Relaxed structures from a DFT study of Ga on As's site at the As core of the Lomer edge dislocation in GaAs (F-43m)

They can include metastable forms and reference structures, such as a clean host or a free molecule. Learned potentials proposed many of the starting structures, and made any amorphous part.

The defect in the dipole's cell (As279Ga281), relaxed in r2SCAN:
560
Lattice="19.9079 -20.1493 -2.0116 19.9108 20.1493 1.9971 0 0 16.0337" pbc="T T T"
Ga 19.942 -17.995 -0.005
As 22.045 -16.564 -0.012
As 18.07 -16.499 -0.01
Ga 24.442 -12.286 -0.012
Ga 20.454 -12.248 -0.012
Ga 16.559 -12.138 -0.007
Ga 12.637 -11.983 -0.002
As 26.518 -10.886 -0.011
As 22.466 -10.81 -0.012
As 10.617 -10.671 -0.004
As 14.643 -10.674 -0.01
As 18.545 -10.748 -0.011
Ga 8.622 -6.674 0
Ga 12.606 -6.674 -0.008
Ga 16.515 -6.564 -0.01
Ga 20.388 -6.474 -0.011
Ga 24.397 -6.464 -0.011
Ga 28.478 -6.38 -0.014
Ga 32.578 -6.384 -0.014
As 10.614 -5.367 -0.004
As 6.713 -5.227 -0.002
As 14.516 -5.227 -0.007
As 18.37 -5.036 -0.01
As 22.333 -5.024 -0.01
As 26.369 -4.971 -0.008
As 34.697 -5 -0.024
As 30.523 -4.865 -0.012
Ga 9.394 -1.246 -0.006
Ga 11.829 -1.247 -0.002
Ga 5.541 -0.824 -0.001
Ga 15.68 -0.825 -0.006
Ga 1.52 -0.739 0.002
Ga 19.703 -0.74 -0.006
Ga 23.75 -0.691 -0.003
Ga 37.289 -0.69 -0.004
Ga 27.858 -0.609 0
Ga 33.184 -0.614 0.008
As 19.557 -19.398 1.995
Ga 18.297 -15.088 1.994
Ga 22.264 -15.141 1.993
As 20.337 -13.667 1.992
As 24.354 -13.74 1.992
As 16.478 -13.51 1.995
Ga 18.551 -9.358 1.994
Ga 22.473 -9.365 1.993
Ga 26.512 -9.393 1.993
Ga 10.616 -9.331 2
Ga 14.641 -9.331 1.994
As 8.602 -8.016 2.004
As 12.629 -8.015 1.996
As 16.592 -7.931 1.994
As 20.487 -7.895 1.994
As 24.477 -7.925 1.994
As 28.517 -7.876 1.994
Ga 10.611 -4.035 2
Ga 6.831 -3.866 2.004
Ga 14.393 -3.866 1.996
Ga 18.172 -3.625 1.994
Ga 22.148 -3.592 1.993
Ga 26.249 -3.504 1.995
Ga 34.818 -3.543 1.975
Ga 30.554 -3.36 1.986
As 8.783 -2.522 1.996
As 12.442 -2.522 2.004
As 5.107 -2.216 2.002
As 16.117 -2.215 1.998
As 20.057 -2.145 1.998
As 24.067 -2.111 1.999
As 32.833 -2.074 1.983
As 36.972 -2.113 1.998
As 28.233 -2.006 2.011
Ga 8.185 1.904 1.999
Ga 13.038 1.904 2.002
Ga 4.053 2.098 2.001
Ga 17.173 2.095 1.999
Ga 21.192 2.15 1.997
Ga 25.139 2.218 2.003
Ga 35.903 2.224 2.024
Ga 28.806 2.679 2.049
As 10.614 3.1 2
As 6.243 3.461 1.998
As 14.985 3.457 2.003
As 19.093 3.581 2.001
As 23.069 3.643 1.999
As 26.782 3.944 1.991
As 34.271 3.962 1.968
As 30.56 4.267 1.983
Ga 8.604 7.716 2
Ga 12.63 7.714 2.001
Ga 16.701 7.858 2.002
Ga 20.692 7.894 2.001
Ga 24.587 8.01 1.999
Ga 28.509 8.168 2
As 10.617 9.238 2.001
As 14.626 9.257 2.001
As 18.681 9.328 2.001
As 22.6 9.396 2
As 26.501 9.474 1.999
Ga 24.624 13.585 1.999
Ga 16.758 13.664 1.992
Ga 20.753 13.673 2
As 18.808 15.122 2
As 22.769 15.111 1.998
Ga 32.289 2.627 2.094
Ga 19.943 -17.996 3.996
As 22.046 -16.564 3.996
As 18.071 -16.499 3.997
Ga 24.443 -12.285 3.996
Ga 20.454 -12.247 3.997
Ga 16.559 -12.138 3.997
Ga 12.637 -11.983 3.996
As 26.518 -10.886 3.998
As 22.466 -10.81 3.997
As 10.618 -10.671 4.003
As 14.643 -10.674 3.998
As 18.545 -10.748 3.998
Ga 8.622 -6.674 4.007
Ga 12.606 -6.674 3.999
Ga 16.515 -6.564 3.998
Ga 20.389 -6.473 3.998
Ga 24.399 -6.462 3.998
Ga 28.482 -6.372 3.998
Ga 32.579 -6.378 3.998
As 10.614 -5.367 4.004
As 6.713 -5.227 4.007
As 14.516 -5.226 4.001
As 18.37 -5.035 3.999
As 22.334 -5.022 3.999
As 26.37 -4.967 3.998
As 34.69 -4.982 3.998
As 30.529 -4.856 3.998
Ga 9.394 -1.247 4.002
Ga 11.828 -1.248 4.006
Ga 5.548 -0.824 4.006
Ga 15.673 -0.825 4.002
Ga 1.534 -0.736 4.008
Ga 19.684 -0.74 4.001
Ga 23.705 -0.689 4
Ga 37.295 -0.661 3.995
Ga 27.797 -0.553 3.999
Ga 33.071 -0.631 4.004
As 7.747 0.52 4.002
As 13.478 0.519 4.007
As 3.676 0.694 4.005
As 17.547 0.692 4.004
As 21.567 0.751 4.002
As 25.576 0.819 4.001
As 35.402 0.817 3.994
As 29.292 1.318 3.996
Ga 31.76 1.304 4
Ga 10.616 4.63 4.005
Ga 6.408 4.907 4.003
Ga 14.823 4.903 4.006
Ga 18.877 5.004 4.005
Ga 22.848 5.055 4.004
Ga 26.68 5.306 3.999
Ga 34.379 5.293 3.995
Ga 30.533 5.546 3.994
As 8.585 6.209 4.005
As 12.648 6.207 4.006
As 16.788 6.403 4.007
As 20.808 6.473 4.006
As 24.664 6.636 4.002
As 28.528 6.832 3.999
As 32.536 6.834 3.994
Ga 10.619 10.746 4.005
Ga 14.635 10.751 4.005
Ga 18.674 10.775 4.006
Ga 22.593 10.788 4.004
Ga 26.501 10.819 4.003
As 16.672 12.213 4.004
As 20.655 12.248 4.004
As 24.549 12.217 4.003
As 12.629 12.268 4.005
Ga 22.963 16.524 4.002
Ga 18.986 16.56 4.004
As 21.079 18.004 4.003
Ga 32.29 2.623 5.915
Ga 28.805 2.677 5.945
As 19.537 -19.399 5.999
Ga 18.296 -15.089 5.998
Ga 22.263 -15.142 6
As 20.336 -13.668 6.002
As 24.353 -13.74 6
As 16.489 -13.497 6.011
Ga 18.55 -9.357 6.001
Ga 22.473 -9.365 6.001
Ga 26.512 -9.393 6.002
Ga 10.616 -9.329 6.005
Ga 14.64 -9.33 6
As 8.603 -8.015 6.011
As 12.629 -8.014 6.004
As 16.592 -7.93 6.003
As 20.487 -7.895 6.002
As 24.477 -7.925 6.002
As 28.517 -7.876 6.002
Ga 10.611 -4.035 6.008
Ga 6.831 -3.866 6.012
Ga 14.392 -3.866 6.004
Ga 18.172 -3.624 6.003
Ga 22.148 -3.591 6.004
Ga 26.25 -3.504 6.002
Ga 34.82 -3.545 6.022
Ga 30.553 -3.362 6.011
As 8.783 -2.522 6.005
As 12.441 -2.522 6.012
As 5.107 -2.216 6.01
As 16.117 -2.215 6.006
As 20.057 -2.145 6.004
As 24.068 -2.111 6
As 32.835 -2.08 6.016
As 36.972 -2.113 5.992
As 28.234 -2.006 5.987
Ga 8.185 1.904 6.008
Ga 13.038 1.904 6.011
Ga 4.053 2.098 6.01
Ga 17.173 2.095 6.009
Ga 21.191 2.151 6.008
Ga 25.138 2.218 6
Ga 35.905 2.223 5.964
As 10.614 3.1 6.01
As 6.244 3.461 6.007
As 14.985 3.457 6.012
As 19.092 3.581 6.011
As 23.068 3.643 6.009
As 26.782 3.943 6.007
As 34.27 3.96 6.021
As 30.56 4.263 6.006
Ga 8.605 7.717 6.009
Ga 12.63 7.715 6.01
Ga 16.701 7.859 6.011
Ga 20.692 7.895 6.01
Ga 24.587 8.01 6.006
Ga 28.51 8.167 5.998
As 10.618 9.239 6.01
As 14.626 9.259 6.01
As 18.68 9.329 6.011
As 22.6 9.396 6.008
As 26.502 9.474 6.005
Ga 24.624 13.585 6.007
Ga 16.75 13.675 6.009
Ga 20.751 13.674 6.008
As 18.807 15.123 6.008
As 22.768 15.112 6.007
Ga 19.935 -18.002 8.004
As 22.037 -16.567 8.004
As 18.062 -16.505 8.003
Ga 24.442 -12.286 8.005
Ga 20.453 -12.248 8.006
Ga 16.563 -12.129 8.012
Ga 12.635 -11.974 8.007
As 26.517 -10.887 8.006
As 22.465 -10.811 8.006
As 10.616 -10.664 8.013
As 14.644 -10.67 8.007
As 18.549 -10.742 8.009
Ga 8.622 -6.673 8.015
Ga 12.605 -6.673 8.007
Ga 16.515 -6.563 8.006
Ga 20.389 -6.472 8.006
Ga 24.397 -6.464 8.007
Ga 28.478 -6.38 8.01
Ga 32.579 -6.385 8.01
As 10.614 -5.367 8.012
As 6.713 -5.226 8.015
As 14.515 -5.226 8.01
As 18.37 -5.035 8.008
As 22.333 -5.023 8.007
As 26.369 -4.97 8.005
As 34.698 -5.002 8.021
As 30.523 -4.865 8.01
Ga 9.394 -1.246 8.011
Ga 11.829 -1.247 8.015
Ga 5.541 -0.824 8.014
Ga 15.68 -0.825 8.01
Ga 1.52 -0.739 8.014
Ga 19.703 -0.74 8.008
Ga 23.75 -0.691 8.004
Ga 37.289 -0.691 7.995
Ga 27.858 -0.61 7.999
Ga 33.186 -0.618 7.989
As 7.742 0.519 8.01
As 13.482 0.519 8.015
As 3.666 0.693 8.012
As 17.559 0.691 8.012
As 21.595 0.748 8.01
As 25.639 0.826 8.004
As 35.406 0.831 7.984
As 29.298 1.365 7.988
As 31.783 1.382 8.009
Ga 10.615 4.63 8.014
Ga 6.407 4.906 8.012
Ga 14.823 4.903 8.015
Ga 18.877 5.004 8.014
Ga 22.848 5.055 8.011
Ga 26.678 5.312 8.003
Ga 34.389 5.322 8.003
Ga 30.524 5.574 7.983
As 8.584 6.208 8.013
As 12.648 6.207 8.014
As 16.788 6.403 8.016
As 20.809 6.473 8.015
As 24.662 6.639 8.012
As 28.518 6.848 8.01
As 32.535 6.845 8.003
Ga 10.619 10.746 8.014
Ga 14.635 10.751 8.015
Ga 18.675 10.775 8.015
Ga 22.593 10.789 8.012
Ga 26.502 10.819 8.009
As 16.672 12.212 8.015
As 20.656 12.249 8.013
As 24.55 12.217 8.011
As 12.629 12.268 8.014
Ga 22.963 16.525 8.011
Ga 18.986 16.56 8.011
As 21.079 18.004 8.007
As 19.537 -19.4 10.012
Ga 18.289 -15.097 10.011
Ga 22.258 -15.144 10.009
As 20.33 -13.672 10.009
As 24.349 -13.743 10.008
As 16.479 -13.507 10.012
Ga 18.554 -9.351 10.011
Ga 22.473 -9.365 10.01
Ga 26.51 -9.396 10.011
Ga 10.615 -9.325 10.017
Ga 14.639 -9.327 10.011
As 8.601 -8.012 10.02
As 12.629 -8.011 10.013
As 16.593 -7.929 10.011
As 20.491 -7.891 10.011
As 24.477 -7.927 10.01
As 28.515 -7.881 10.012
Ga 10.611 -4.035 10.017
Ga 6.831 -3.865 10.021
Ga 14.393 -3.865 10.013
Ga 18.174 -3.624 10.012
Ga 22.152 -3.591 10.011
Ga 26.245 -3.514 10.009
Ga 34.814 -3.525 10.01
Ga 30.538 -3.365 10.011
As 8.783 -2.522 10.014
As 12.442 -2.522 10.021
As 5.106 -2.217 10.018
As 16.119 -2.215 10.015
As 20.061 -2.145 10.013
As 24.076 -2.111 10.01
As 36.973 -2.113 10.005
As 28.241 -2.017 10.009
As 32.821 -2.022 10.008
Ga 8.181 1.903 10.016
Ga 13.041 1.903 10.018
Ga 4.047 2.095 10.017
Ga 17.179 2.094 10.016
Ga 21.2 2.146 10.014
Ga 25.145 2.207 10.008
Ga 35.904 2.205 9.993
Ga 28.804 2.686 9.994
Ga 32.258 2.679 10.013
As 10.614 3.099 10.017
As 6.239 3.459 10.015
As 14.989 3.456 10.02
As 19.1 3.579 10.018
As 23.077 3.639 10.015
As 26.779 3.943 10.01
As 34.276 3.947 10.007
As 30.532 4.292 10.004
Ga 8.604 7.715 10.018
Ga 12.63 7.714 10.018
Ga 16.702 7.858 10.02
Ga 20.693 7.894 10.019
Ga 24.586 8.012 10.015
Ga 28.507 8.178 10.011
As 10.617 9.237 10.018
As 14.626 9.257 10.019
As 18.681 9.328 10.02
As 22.599 9.397 10.018
As 26.499 9.479 10.016
Ga 24.624 13.586 10.015
Ga 16.759 13.663 10.028
Ga 20.753 13.673 10.017
As 18.808 15.122 10.015
As 22.769 15.112 10.015
Ga 19.935 -18.002 12.02
As 22.037 -16.566 12.014
As 18.062 -16.505 12.018
Ga 24.44 -12.288 12.012
Ga 20.452 -12.249 12.013
Ga 16.563 -12.128 12.012
Ga 12.635 -11.974 12.022
As 26.516 -10.889 12.014
As 22.464 -10.812 12.012
As 10.616 -10.664 12.02
As 14.643 -10.67 12.014
As 18.548 -10.743 12.011
Ga 8.622 -6.673 12.026
Ga 12.605 -6.673 12.018
Ga 16.515 -6.563 12.016
Ga 20.39 -6.471 12.016
Ga 24.397 -6.465 12.015
Ga 28.478 -6.381 12.015
Ga 32.579 -6.384 12.015
As 10.614 -5.367 12.021
As 6.712 -5.226 12.024
As 14.516 -5.226 12.018
As 18.371 -5.034 12.016
As 22.336 -5.021 12.016
As 26.37 -4.971 12.015
As 34.686 -4.98 12.015
As 30.528 -4.861 12.016
Ga 9.393 -1.245 12.019
Ga 11.829 -1.247 12.023
Ga 5.54 -0.825 12.023
Ga 15.682 -0.825 12.019
Ga 1.52 -0.741 12.025
Ga 19.705 -0.741 12.018
Ga 23.75 -0.694 12.017
Ga 37.296 -0.696 12.012
Ga 27.846 -0.616 12.016
Ga 33.212 -0.622 12.015
As 7.742 0.519 12.019
As 13.483 0.518 12.024
As 3.665 0.692 12.022
As 17.561 0.691 12.021
As 21.598 0.748 12.019
As 25.639 0.825 12.018
As 35.412 0.828 12.011
As 29.285 1.362 12.014
As 31.769 1.357 12.017
Ga 10.615 4.629 12.021
Ga 6.405 4.905 12.02
Ga 14.825 4.902 12.023
Ga 18.881 5.001 12.022
Ga 22.854 5.05 12.02
Ga 26.684 5.308 12.016
Ga 34.377 5.309 12.013
Ga 30.528 5.579 12.013
As 8.582 6.206 12.021
As 12.649 6.205 12.022
As 16.791 6.401 12.023
As 20.813 6.47 12.022
As 24.667 6.636 12.019
As 28.52 6.848 12.016
As 32.537 6.848 12.011
Ga 10.618 10.742 12.024
Ga 14.636 10.747 12.024
Ga 18.678 10.77 12.026
Ga 22.592 10.79 12.021
Ga 26.5 10.824 12.019
As 16.675 12.204 12.029
As 20.655 12.249 12.021
As 24.547 12.22 12.02
As 12.628 12.264 12.024
Ga 22.962 16.524 12.019
Ga 18.988 16.556 12.019
As 21.076 18.003 12.017
As 19.537 -19.399 14.025
Ga 18.295 -15.09 14.024
Ga 22.262 -15.142 14.018
As 20.335 -13.668 14.016
As 24.352 -13.741 14.016
As 16.489 -13.496 14.011
Ga 18.55 -9.358 14.019
Ga 22.472 -9.366 14.017
Ga 26.51 -9.397 14.017
Ga 10.616 -9.33 14.028
Ga 14.64 -9.33 14.021
As 8.602 -8.015 14.029
As 12.629 -8.015 14.022
As 16.592 -7.931 14.019
As 20.487 -7.896 14.018
As 24.476 -7.927 14.018
As 28.515 -7.882 14.018
Ga 10.611 -4.035 14.025
Ga 6.831 -3.865 14.03
Ga 14.393 -3.866 14.022
Ga 18.174 -3.624 14.02
Ga 22.152 -3.59 14.021
Ga 26.245 -3.514 14.021
Ga 34.813 -3.523 14.02
Ga 30.538 -3.365 14.02
As 8.783 -2.522 14.022
As 12.442 -2.522 14.029
As 5.106 -2.216 14.028
As 16.119 -2.215 14.024
As 20.061 -2.145 14.023
As 24.076 -2.11 14.023
As 36.973 -2.112 14.02
As 28.241 -2.017 14.023
As 32.82 -2.02 14.023
Ga 8.182 1.903 14.024
Ga 13.041 1.903 14.027
Ga 4.047 2.095 14.027
Ga 17.179 2.094 14.025
Ga 21.2 2.146 14.024
Ga 25.145 2.207 14.027
Ga 35.904 2.206 14.029
Ga 28.804 2.687 14.034
Ga 32.258 2.679 14.022
As 10.614 3.099 14.026
As 6.239 3.459 14.023
As 14.989 3.456 14.028
As 19.1 3.578 14.027
As 23.077 3.639 14.026
As 26.779 3.943 14.023
As 34.276 3.948 14.018
As 30.532 4.293 14.022
Ga 8.603 7.713 14.025
Ga 12.63 7.711 14.026
Ga 16.702 7.856 14.027
Ga 20.696 7.89 14.026
Ga 24.587 8.012 14.023
Ga 28.506 8.179 14.02
As 10.617 9.234 14.026
As 14.626 9.254 14.027
As 18.684 9.322 14.027
As 22.599 9.396 14.024
As 26.498 9.48 14.022
Ga 24.624 13.586 14.025
Ga 16.751 13.675 14.026
Ga 20.752 13.673 14.025
As 18.807 15.124 14.025
As 22.768 15.112 14.024
As 7.743 0.519 16.028
As 13.482 0.519 16.032
As 3.666 0.693 16.031
As 17.559 0.691 16.029
As 21.596 0.748 16.029
As 25.639 0.826 16.032
As 35.406 0.832 16.038
As 29.298 1.366 16.041
As 31.783 1.387 16.029
Ga 10.615 4.629 16.03
Ga 6.407 4.906 16.028
Ga 14.823 4.902 16.031
Ga 18.878 5.003 16.03
Ga 22.849 5.054 16.03
Ga 26.678 5.312 16.03
Ga 34.389 5.324 16.022
Ga 30.522 5.577 16.042
As 8.583 6.207 16.03
As 12.648 6.205 16.031
As 16.789 6.402 16.032
As 20.81 6.472 16.031
As 24.662 6.639 16.026
As 32.534 6.845 16.018
As 28.516 6.85 16.02
Ga 10.618 10.742 16.029
Ga 14.636 10.747 16.029
Ga 18.678 10.77 16.027
Ga 22.594 10.788 16.029
Ga 26.502 10.819 16.03
As 16.675 12.204 16.024
As 20.656 12.248 16.029
As 24.55 12.216 16.028
As 12.628 12.264 16.029
Ga 22.961 16.525 16.028
Ga 18.988 16.556 16.03
As 21.076 18.004 16.027
